ZrPtGa2 (Cmcm) / MACE-MPA-0 (machine-learned potential) / enthalpy of formation -0.77 eV per atom
Ba₆Te₂S₃Se (C2) / r²SCAN / static relative permittivity 14.5
In₂SeCl₄ (I4/mmm) / r²SCAN / enthalpy of formation -0.66 eV per atom
Ag₂Bi₂S₃Se (C2), in the Ag₂Tl₂S₃Se lattice / GW (G₀W₀@HSE06) / computed bandgap energy 1.08 eV
AuCuSi (F4̄3m) / SCAN+rVV10 / volume 15.2 Å³ per atom
Si₂Ge₃C (Imm2), [010]–[100] shear strain: +1.5% / GFN1-xTB (tight binding) / electronic DOS in a window of about ±0.2 eV centered on the Fermi energy 0.028 states/eV per atom / elastic strain energy 0.452 meV atom⁻¹ / shear stress 0.495 GPa
BaCaIrAgN (Imma), biaxially strained by +0.5% in the (001) plane / PET-OMat-S (machine-learned potential) / volume 23.2 Å³ per atom
Zr₂MoAu (Fm3̄m), in the Ti₂MoAu lattice / GGA-PBEsol / lowest optical phonon frequency at Γ (imaginary shown as negative) 179.5 cm^-1
WNi₂ (P6/mmm) / HISS / elastic Debye temperature θ_D 394.2 K
LiAgP₂ (C2/m) / HSE / computed bandgap energy 0.62 eV
AgMgRhH₆ (F4̄3m) / r²SCAN (remark: without LO-TO splitting) / highest optical phonon frequency at Γ 2018 cm^-1
Lu₂Mg (P6₃/mmc) / GGA-PBEsol / c33 94.67 GPa / c44 20.94 GPa / orientationally averaged unscreened plasma frequency 2.503 eV / free-carrier plasma energy in the ab plane 2.566 eV / ω_p ∥ c 2.371 eV / directionally averaged resistivity–mean free path product 20.30 10⁻¹⁶ Ω m²
NiCuIn₄ (P4/mmm) / r2SCAN+rVV10 / electronic DOS in a window of about ±0.2 eV centered on the Fermi energy 0.333 states/eV per atom
Sc₅In (P6̄2m) / PET-OMat-S (machine-learned potential) (remark: without LO-TO splitting) / highest optical phonon frequency at Γ 209 cm^-1
Ca₂In₂O₅ (I4̄2m) / r²SCAN (remark: without LO-TO splitting) / highest optical phonon frequency at Γ 668 cm^-1
La₂AuGe (Amm2), in the La₂RhGe lattice / rMS-RPBEl / computed bandgap energy 0.00 eV